LaTi₂Sn (Cmcm) was studied in r²SCAN, where its ωp equals 1.61 eV, its root-mean-square Fermi velocity equals 2.20 ×10⁵ m/s, its ρ0λ product equals 47.2 ×10⁻¹⁶ Ω m², its plasma frequency along the direction where it is lowest equals 1.49 eV, its Drude plasma energy (maximum over directions) equals 1.72 eV and its resistivity scaling figure of merit ρλ for the best axis equals 40.0 ×10⁻¹⁶ Ω m².
ZrAgB (Cmcm) was studied in r²SCAN, where its unscreened Drude plasma frequency ħω_p equals 3.86 eV, its minimum unscreened plasma energy over polarizations equals 2.21 eV, its lowest bulk plasmon energy equals 15.71 eV, its solar-weighted absorptance of an optically thick sample equals 47 %, its visible light transmittance of a 10 nm film equals 28 % and its bandwidth of hyperbolic dispersion equals 0.00 eV.